Computed values

Q: What does GFN1-xTB (tight binding) give for ordered AlP0.75As0.25 [Amm2, orthorhombic] (+2% biaxial strain in the (001) plane, other dimensions held)?
A: The energy relative to the unstrained cell is 7.702 meV/atom and the mean in-plane stress, positive in tension is 2.656 GPa.

Q: What does PET-OMat-S (machine-learned potential) give for Co6Pd [C2/m, monoclinic] (-1.2% biaxial strain in the (001) plane)?
A: The energy relative to the unstrained cell is 2.782 meV/atom and the mean in-plane stress, positive in tension is -3.278 GPa.

Task: estimate the PET-OMAD-S (machine-learned potential) result for beta′-AgZn [Pm-3m] (-1% biaxial strain in the (001) plane).
Answer: energy relative to the unstrained cell 0.188 meV/atom and mean in-plane stress, positive in tension -0.181 GPa

Task: estimate the MACE-MPA-0 (machine-learned potential) result for Fe2Co3Ni3 [P-4m2, tetragonal] (+1.5% biaxial strain in the (001) plane).
Answer: energy relative to the unstrained cell 2.791 meV/atom and mean in-plane stress, positive in tension 2.593 GPa

Q: What does SevenNet-l3i5 (machine-learned potential) give for SnGe [Pmm2] (-3% uniaxial strain along [010])?
A: The energy relative to the unstrained cell is 3.678 meV/atom and the uniaxial stress, positive in tension is -1.358 GPa.

Q: What does GFN1-xTB (tight binding) give for beta-Ga2O3 [C2/m] (+2% uniaxial strain along [010])?
A: The energy relative to the unstrained cell is 2.011 meV/atom and the uniaxial stress, positive in tension is 2.850 GPa.

Task: estimate the revPBE result for Mg2AuAg [Fm-3m, cubic] (-3% biaxial strain in the (111) plane) (remark: doubtful).
Answer: energy relative to the unstrained cell 16.91 meV/atom

Task: estimate the DFT (LDA) result for Cu2ZnSnSe4 [I-42m, tetragonal] (+0.8% biaxial strain in the (001) plane).
Answer: energy relative to the unstrained cell 0.618 meV/atom and mean in-plane stress, positive in tension 0.599 GPa